Computed values

| formula | case | theory | remark | result |
|---|---|---|---|---|
| surface reaction CH2CH* + O* ⟶ C2H2* + OH* on the Ru(10-15) slab | - | non-spin-polarized r2SCAN+rVV10//rev-vdW-DF2 in VASP | the same calculation in rev-vdW-DF2 missed its lab check; these minima needn't be the lowest | forward barrier from the local minimum just before the transition state 0.734 eV; reverse barrier from the local minimum just after the transition state 0.329 eV |
| amorphous InGaZnO4 | Ga atom (bonded to 4 O; 3.57 Å from the defect) at an O vacancy holding two H (charge +2; as one H on metal and a hydroxyl; the missing O was bonded to 3 In and 1 Zn; nearest metals In at 1.8 Å, Zn at 2.0 Å, In at 2.4 Å, In at 2.6 Å and Ga at 3.5 Å) | LAK on r2SCAN geometries | such values missed their lab check; a learned potential made the glass; includes a lasting rearrangement of the glass | quadrupole coupling C_Q of ⁷¹Ga -12.9 MHz |
| silicon nitride | lattice N atom given an initial recoil energy, β-Si3N4 structure, on a threefold axis, bonded to 3 Si, 182-atom cell at 0 K, kicked along [-0.73 0.22 0.51 1], 40° from pointing at a bonded neighbour, on a line that passes 0.4 Å from the Si atom 4.3 Å ahead, one trajectory after a recoil of 15.7 eV | HSE06 on r2SCAN geometries | not checked against measurements | energy stored in the relaxed damage 6.08 eV |
| reaction Mo(acac)* + H* → Mo* + Hacac* on Mo(110) | Hacac: acetylacetone (enol), acac: acetylacetonate | optB88-vdW//rev-vdW-DF2 | this method puts whole depositions too far uphill | reaction energy (each species adsorbed separately) 1.15 eV |
| gas-phase dissociative ionization e⁻ + Rh(MeCp)(CO) → Rh(CO)⁺ + MeCp + 2 e⁻ | - | PBE0-D3(BJ)//ωB97X-D3(BJ) | not checked against measurements; a ground state's spin is unsure | thermochemical threshold energy at 0 K 10.69 eV |
| amorphous In2O3 | In atom (bonded to 6 O at 2.11 to 2.36 Å), defect-free, melt-quenched sample 2 | r2SCAN with semicore states | such values missed their lab check, which had only other elements; a learned potential made the glass | quadrupole coupling C_Q of ¹¹⁵In -159 MHz |
| a single C adatom on Ni(111) | - | RPBE | not checked against measurements | adsorption energy from the free atom (negative if bound) -6.419 eV |
| 3-atom Au cluster on clean Si(100), p(2×2) asymmetric-dimer reconstruction | prior to any reaction with the substrate | r2SCAN+rVV10 | this method missed its lab check; may include a change of the surface itself; rests on an intact structure that is metastable against reacting with the surface | energy of the heaped or upright form less the flat-lying form 1.42 eV |